Calculated properties

Formula	Space group	System	Functional	Electron effective mass [m_e]
CaHfMoO6	P312	-	LAK	1.84
cesium lanthanum bromide (Cs3LaBr6)	Fm-3m	-	MS2	0.48
MgPbGe2N4	Cm	-	rev-vdW-DF2	0.56
ordered CdSe0.75Te0.25	Cm	applied [010]–[100] shear of +2.25%	WC	0.05